Crystal & Symmetry & Theory & Result \\
\hline
ClO₂ & P-1, No. 2 & HSE06 & theoretical min. direct gap 1.22 eV \\
Na₅Mg₂Mn₅O₁₄ & Cmcm, No. 63 & r2SCAN+rVV10 & bulk modulus B 108 GPa \\
CoPt₃Sn₂Se₁₂ & P2, No. 3 & r2SCAN+rVV10 & magnetization M 0.0 μ_B/atom \\
BiMnTeO₆ & C2/c, No. 15 & r2SCAN+U & calculated density 6.90 g cm⁻³ \\